DFT results

Hg3 Se2 Te2 Zn1 (Cmm2)
functional: LDA
heat of formation: -0.2 eV per atom

Ag1 Ba1 C2 (P4/mmm)
functional: r2SCAN
heat of formation: 1.5 eV per atom

Au3 Hf2 (P4/nmm)
functional: MACE-MPA-0 (machine-learned potential)
heat of formation: -0.5 eV per atom

Al2 Au3 Mg4 Pd1 (C2)
functional: PBEsol
heat of formation: -0.5 eV per atom

Mo1 Se2 Te2 Zr1 (P2/m)
functional: r2SCAN+rVV10
heat of formation: -0.8 eV per atom

S4 Sn1 Ti1 (P3m1)
functional: rVV10
heat of formation: -0.9 eV per atom

B6 Hf1 Sc2 (P6/mmm)
functional: optB86b-vdW
heat of formation: -1.0 eV per atom

As2 K1 Rb1 Zn2 (P3̄m1)
functional: PBEsol
heat of formation: -0.4 eV per atom